Simulation summary

Q: What does r2SCAN ΔSCF on r2SCAN+rVV10 geometries give for a surface Hf atom (bonded to 4 O, and to N of the adsorbate; 0.8 Å below the adsorbate-free surface's top heavy atom) beside reacted SiMe3(NHSiMe3) (split into C3H10NSi (on Hf) and C3H9Si (on O)) on clean (001) face of HfO2 in the monoclinic phase (at a coverage of 0.95/nm²) (remark: its lab check passed, but had no case like this; the surface is metastable, as it has a lower form; its calibration, in a metal, may not carry over; other products may be lower; less sure for a transition metal in a compound)?
A: The core-level Hf 4f7/2 binding energy (from the vacuum level of the adsorbate-free surface, calibrated to one measured line) is 22.07 eV.

Q: What does ωB97X-D3(BJ) give for gaseous W(CH3O)(CH3)5?
A: The dipole moment is 2.24 D.

Q: What does rev-vdW-DF2 give for adsorbed methanol (MeOH) on the bare (100) facet of TiC (non-dissociative adsorption, θ = 0.82 nm⁻²)?
A: The shortest bond from adsorbate O to surface Ti is 2.27 Å.

Q: What does ωB97M-V/SMD//B3LYP-D4 give for the Ge-H bond of GeH3-H oxidized by aqueous H2O2 in the presence of F⁻ (one-step oxidation mechanism, with 3 additional explicit waters, etchant as a preformed complex at 1 M) (remark: this method missed its lab check)?
A: The electronic energy of the reactant complex relative to the separated reactants is -11.8 kJ/mol and the electronic energy of the product complex relative to the separated reactants is -387.3 kJ/mol.

Task: estimate the B3LYP-D4/C-PCM result for the third saddle point along the reaction path for Si–O bond rupture by H3PO4 in water-solvated SiF3-OSi(OH)3 (cluster model for SiO2) (1 further explicit water, etchant at 1 mol/L, associative path; at this point: H transfer).
Answer: Si-O distance (bond to the leaving group) 1.849 Å and magnitude of the imaginary frequency 607 cm-1

Task: estimate the optB88-vdW//rev-vdW-DF2 result for the reaction Ta(CH3)3(NH2)Cl2* → Ta(CH3)3(NH)Cl2* + H* on N-terminated ε-TaN(10-11) (remark: this method puts whole depositions too far uphill; a bond is so stretched that an adsorbate may be little more than its pieces; a pose with a barely broken bond is lower).
Answer: reaction energy (each species adsorbed separately) -1.21 eV

Q: What does PBEsol give for wurtzite ZnS with Mg on 16.7% of the cation sites (stress-free, one quasi-random Zn40Mg8S48 cell, uniform polarization reversal through the layered hexagonal structure) (remark: not checked against measurements)?
A: The switching barrier is 286.7 meV per formula unit and the energy of the reversed state relative to the start, with the dopants left in place is 0.1 meV per formula unit.

Task: estimate the r2SCAN on HSE06 geometries result for the V(P)–Si(Ga) pair in GaP (charge -1, spin 1/2, about C1 symmetry, nucleus: Ga with 3 P at 2.39 to 2.41 Å, with the most spin) (remark: a lower, rearranged state exists).
Answer: net spin on the atom (in its Voronoi cell) 0.386 electrons

Q: What does r²SCAN give for an unsupported (10-10) film with a thickness of 0.8 nm, made of Pd2Al3 (P-3m1) (7-atomic-layer slab with two Al-terminated surfaces)?
A: The density of states at the Fermi level is 0.233 states/(eV atom).

Q: What does rev-vdW-DF2 give for a supported Mg_2 cluster on SiC(0001) (4H polytype, one terminal H on every top Si site) (lowest-energy geometry found, no chemical reaction with the support) (remark: the same calculation in r2SCAN+rVV10 missed its lab check)?
A: The binding energy per atom against isolated adatoms (positive if bound) is 0.04 eV, the energy to detach one atom as an isolated adatom is 0.09 eV, the energy per atom relative to the bulk metal is 1.21 eV and the binding energy per atom against free atoms (positive if bound) is 0.17 eV.

Task: estimate the r2SCAN with HSE06 band edges result for Ag(i) in B4C (Cm) (optimal growth conditions for doping, Ag at 0 eV on a chemical-potential scale where the pure element is 0) (remark: a lower state may be missing; an unsure finite-size correction; not checked against measurements).
Answer: formation energy with Fermi level at valence band top (charge +3) 6.32 eV

Q: What does r²SCAN give for AlP (F-43m) (under uniaxial tension along [110], all other stress components relaxed)?
A: The distance between the Al-P neighbours that the load stretches most (at 12.5% tensile strain) is 2.482 Å, the distance between the Al-P neighbours that the load stretches most (at 15% tensile strain) is 2.508 Å, the distance between the Al-P neighbours that the load stretches most (at 17.5% tensile strain) is 2.535 Å, the distance between the Al-P neighbours that the load stretches most (at 20% tensile strain) is 2.562 Å, the distance between the Al-P neighbours that the load stretches most (at 22.5% tensile strain) is 2.590 Å and the distance between the Al-P neighbours that the load stretches most (at 25% tensile strain) is 2.617 Å.

Task: estimate the r2SCAN+rVV10//rev-vdW-DF2 result for the reaction HfCp2(NH)* → HfCp2N* + H* on Hf/N-terminated HfN(100) (remark: this method puts whole depositions too far uphill; an adsorbate's ring lies on the surface, and has nearly left its metal).
Answer: reaction energy (each species adsorbed separately) 0.00 eV

Q: What does transition-state theory with Eckart tunneling on r2SCAN-D4//ωB97X-D3(BJ) give for the gas-phase oxidative addition WCp2 + H2 → WH2Cp2 (remark: the same calculation in ωB97M-V missed its lab check on rates; spin-contaminated; needs a change of spin, so may be far slower; another path, which needs no crossing of spins, may set the rate; may be far slower at low pressure; strong spin-orbit coupling is left out)?
A: The log10 of the rate constant in cm³ molecule⁻¹ s⁻¹ (100 °C, singlet path, high-pressure limit) is -17.0, the log10 of the rate constant in cm³ molecule⁻¹ s⁻¹ (200 °C, singlet path, high-pressure limit) is -15.7, the log10 of the rate constant in cm³ molecule⁻¹ s⁻¹ (300 °C, singlet path, high-pressure limit) is -14.7 and the log10 of the rate constant in cm³ molecule⁻¹ s⁻¹ (400 °C, singlet path, high-pressure limit) is -14.1.

Q: What does r2SCAN+rVV10 give for planar-constrained hexagonal h-AlN with 16.7% of the cations replaced by Mg and 16.7% by Zr (epitaxial constraint: wurtzite-phase (0001), biaxial strain -1%, single quasirandom configuration, Al32Mg8Zr8N48) (remark: not checked against measurements)?
A: The energy relative to the wurtzite film is 321.7 meV per formula unit.

Q: What does HSE06 on r2SCAN+rVV10 geometries give for planar-constrained hexagonal h-AlN with 12.5% of the cations replaced by Sr and 12.5% by Hf (zero pressure, one Al36Sr6Hf6N48 SQS) (remark: not checked against measurements)?
A: The highest filled level relative to the wurtzite phase's (aligned at the anions) is -0.38 eV and the lowest empty level relative to the wurtzite phase's (aligned at the anions) is 0.24 eV.

Task: estimate the DD-PBE0 on HSE06 geometries result for the Sn(Ga)–Fe(Ga) pair in GaN (charge +1, spin 5/2, about Cs symmetry, nucleus: Sn with 4 N at 2.03 to 2.04 Å, part of the defect, 3.24 Å from the atom with the most spin) (remark: the isotropic part lacks core polarization).
Answer: isotropic ¹¹⁹Sn hyperfine coupling a -22.4 MHz and axial ¹¹⁹Sn hyperfine coupling b (A∥ = a + 2b) -2.32 MHz

Task: estimate the HSE06 on r2SCAN+rVV10 geometries result for Ba-doped monoclinic HfO2 (P21/c) with Ba on 6.25% of cation sites and charge-compensating vacancies on 3.12% of O sites (polar-phase (001) in-plane lattice, ε_∥ = -2%, this phase in its lowest-energy epitaxial orientation, single quasirandom Hf30Ba2O62 supercell) (remark: not checked against measurements; the monoclinic phase is strongly distorted).
Answer: computed band gap (counting any defect levels) 5.4 eV

Task: estimate the optB88-vdW on rev-vdW-DF2 geometries result for an ordered monolayer of the phosphonic acid C6H6F9O3P (R-PO(OH)2 → RPO3H* + ½ H2, R = 1H,1H,2H,2H-perfluorohexyl) on clean Pt(111) (packing density 2.5 molecules/nm², 1 per supercell) (remark: not checked against measurements).
Answer: reaction energy per molecule (from the uncoated surface and the gas, negative if favourable) -1.54 eV

Task: estimate the PBEsol result for Mg ad-cluster of 4 atoms on Ru(0001) (lowest-energy geometry found, no chemical reaction with the support) (remark: the same calculation in r2SCAN+rVV10 missed its lab check).
Answer: binding energy per atom against isolated adatoms (positive if bound) -0.12 eV, energy per atom relative to the bulk metal -0.76 eV, binding energy per atom against free atoms (positive if bound) 2.48 eV and energy to split into adsorbed clusters of 2 and 2 atoms -0.25 eV

Task: estimate the DD-PBE0 on HSE06 geometries result for the Si(Ge)–Al(Ge) pair in α-quartz GeO2 (charge 0, spin 1/2, about C1 symmetry, nucleus: Al with 4 O at 1.70 to 1.87 Å, part of the defect, 1.87 Å from the atom with the most spin) (remark: HSE06, which gave the structure, may spread the hole too far).
Answer: quadrupole coupling eQVzz/h of ²⁷Al 16.4 MHz and net spin on the atom (in its Voronoi cell) -0.010 electrons

Q: What does LAK on r2SCAN+rVV10 geometries give for 2H-MoTe2 (P63/mmc) with a substitutional Nb_Mo density of 5.4×10²⁰ cm⁻³ (4.17% of the Mo sublattice) (bulk layered compound, periodic impurities in the neutral charge state, lattice vectors from r2SCAN+rVV10 before doping, SOC off) (remark: the same calculation in HSE06 missed its lab check)?
A: The optical effective mass along c (undoped host with as many holes in rigid bands) is 1.98 m_e and the optical effective mass perpendicular to c (undoped host with as many holes in rigid bands) is 0.984 m_e.

Task: estimate the TASK on r2SCAN geometries result for β-Ga2O3 (C2/m) with Ta on 8.33% of the Ga sites (3.2×10²¹ cm⁻³) (periodic array of neutral dopants, site beside 6 O, at the undoped r2SCAN lattice, site symmetry m, no spin-orbit coupling) (remark: the same calculation in HSE06 missed its lab check; dopant states pin the Fermi level, so the carrier count is an estimate).
Answer: Fermi level above the valence band edge 5.391 eV, rise of the absorption edge 1.343 eV, optical effective mass of the electrons 0.493 m_e and unscreened plasma energy 1.88 eV

Q: What does r²SCAN give for an O atom (bonded to 4 Zn; 3.22 Å from the defect) at an O vacancy (charge +2; the missing O was bonded to 1 Ga and 2 Zn; nearest metals Zn at 2.3 Å, Zn at 2.4 Å, Zn at 2.9 Å, Ga at 3.0 Å and Ga at 3.1 Å) in amorphous mixed oxide of indium, gallium and zinc in the atomic proportions 1:3:6 (remark: not checked against measurements; a learned potential made the glass; includes a lasting rearrangement of the glass; without the cell's charged background, about 0.2 eV higher per unit of positive charge; with the core hole its sign may differ)?
A: The initial-state O 1s binding-energy shift (relative to its element's mean in the defect-free film) is 0.21 eV and the initial-state O 1s binding-energy shift (relative to the same atom without the defect) is 0.23 eV.